Computed values

With PBEsol, we obtain for triclinic PbSn2Ge3Te6 (P1, triclinic) a formation energy from the elements of -0.19 eV per atom.

Calculations on monoclinic MgTeSe4 (P2/c, monoclinic) with LAK (remark: doubtful: it includes the strain energy of another functional's geometry) yield a formation energy from the elements of -0.24 eV per atom.

With HSE06, we obtain for hexagonal Cu2Ca2SiGe (P-6m2, hexagonal) (remark: doubtful: it relaxed to a cell whose proportions differ from the given one's by over 8%) a formation energy from the elements of -0.38 eV per atom.

With PBEsol, we obtain for orthorhombic Cr2TaN (Cmmm, orthorhombic) a formation energy from the elements of -0.50 eV per atom.